First-principles data

Crystal & System & Theory & Remark & Result \\
\hline
the reaction HI* → H* + I* on Rh(111) precovered with 1.9 (EtCp) per nm² & 1.57 nm² cell & rev-vdW-DF2 & this method missed its lab check on clean surfaces' barriers; the saddle is mainly another motion than the bond's breaking & E_TS − E_IS, with the adsorbed reactant as initial state 0.08 eV; reverse barrier referenced to the products adsorbed separately 2.18 eV \\
cleavage of adsorbed SiH3Cl to adsorbed SiH2Cl plus adsorbed H on Ni/Si-terminated NiSi(111) precovered to 1.9 dmap per nm² & 1.54 nm² cell, dmap: 1-dimethylamino-2-propoxide & optB88-vdW//rev-vdW-DF2 & the same calculation in rev-vdW-DF2 missed its lab check on clean surfaces' barriers; the layer has a lower arrangement that the search missed & E_TS − E_IS, with the adsorbed reactant as initial state 0.15 eV; transition-state energy relative to the gas-phase reactant -0.55 eV \\
the reaction Mo(CH2CHCHCH2)3* → Mo(CH2CHCHCH2)2(CH2CHCCH2)* + H* on Mo(110) precovered with 11.4 H per nm² & 1.75 nm² cell & r2SCAN+rVV10//rev-vdW-DF2 & the same calculation in rev-vdW-DF2 missed its lab check on clean surfaces' barriers & E_TS − E_IS, with the adsorbed reactant as initial state 0.61 eV; transition-state energy relative to the gas-phase reactant -3.13 eV \\
Co(CO)3(NO)* dissociation into Co(CO)3* and NO* on the Co/Si-terminated CoSi2(110) surface & - & rev-vdW-DF2 & this method missed its lab check; a bond is so stretched that an adsorbate may be little more than its pieces; a ligand is bound by another atom than usual; the saddle has no imaginary mode on a rigid slab; it probably has a faster way to split & E_TS − E_IS, with the adsorbed reactant as initial state 0.00 eV \\
the reaction Al(N(CH3)2)I* → Al(N(CH3)2)* + I* on Al-terminated D023-ZrAl3(110) & - & RPBE//rev-vdW-DF2 & - & E_TS − E_IS, with the adsorbed reactant as initial state 0.42 eV \\
reaction Al(C2H5)3* → Al(C2H5)2* + C2H5* on Al/Ni-terminated NiAl(110) precovered with 3.0 Me-amd per nm² & 1.64 nm² cell, Me-amd: N,N'-dimethylacetamidinate & optB88-vdW//rev-vdW-DF2 & the same calculation in rev-vdW-DF2 missed its lab check on clean surfaces' barriers; the barrier may be too high, as the path starts above the reactants' lowest state & E_TS − E_IS, with the adsorbed reactant as initial state 1.91 eV; transition-state energy relative to the gas-phase reactant 1.12 eV \\
CH2CCHC(a) → CH2C(a) + CHC(a) on carbon-precovered iridium (111) at 3.9 C nm⁻² & 1.03 nm² cell & r2SCAN+rVV10//rev-vdW-DF2 & the same calculation in rev-vdW-DF2 missed its lab check on clean surfaces' barriers; the layer rearranges into a higher form than its reference, and a lower one may exist; the search may have missed a lower arrangement of the layer & E_TS − E_IS, with the adsorbed reactant as initial state 1.68 eV; reverse barrier referenced to the products adsorbed separately 1.14 eV; change in apparent activation energy relative to the clean surface, both measured from the gas phase 1.07 eV \\
the reaction Ru(PhEt)(chd)* → Ru(chd)* + PhEt* on Ru(10-15) precovered with 11.8 H per nm² & 1.69 nm² cell, PhEt: ethylbenzene, chd: 1,3-cyclohexadiene & RPBE//rev-vdW-DF2 & an adsorbate's ring lies on the surface, and has nearly left its metal; the barrier may be too high, as the path starts above the reactants' lowest state & E_TS − E_IS, with the adsorbed reactant as initial state 0.35 eV \\
surface step SiH3N(CH3)2* → N(CH3)2* + SiH3* on Si-terminated tetragonal MoSi2(112) with a preadsorbed Br coverage of 6.5 nm⁻² & 1.24 nm² cell & r2SCAN+rVV10//rev-vdW-DF2 & the same calculation in rev-vdW-DF2 missed its lab check on clean surfaces' barriers; the surface itself rearranges; the layer rearranges into a higher form than its reference, and a lower one may exist; the layer has a lower arrangement that the search missed; the barrier may be too high, as the path starts above the reactants' lowest state & E_TS − E_IS, with the adsorbed reactant as initial state 2.06 eV \\
reaction Al(N(CH3)2)3* → Al(N(CH3)2)2* + N(CH3)2* on Al-terminated θ-CuAl2(001) precovered with 15.9 Al per nm² & 1.83 nm² cell & RPBE//rev-vdW-DF2 & an adsorbed state may be short-lived; the surface itself rearranges & E_TS − E_IS, with the adsorbed reactant as initial state 0.42 eV \\
reaction cyclo[CH2CH2CH2CHCH2CH2CHCH]* → cod* + H* on Al/Cu-terminated η2-CuAl(001) (axes b < c < a) & cod: 1,5-cyclooctadiene & rev-vdW-DF2 & this method missed its lab check & E_TS − E_IS, with the adsorbed reactant as initial state 1.51 eV \\
reaction Ru(EtCp)2* → Ru(cyclo[C(CHCH3)CHCHCHCH])(EtCp)* + H* on Al-terminated RuAl(100) precovered with 13.6 H per nm² & 1.61 nm² cell & r2SCAN+rVV10//rev-vdW-DF2 & the same calculation in rev-vdW-DF2 missed its lab check on clean surfaces' barriers & E_TS − E_IS, with the adsorbed reactant as initial state 1.56 eV \\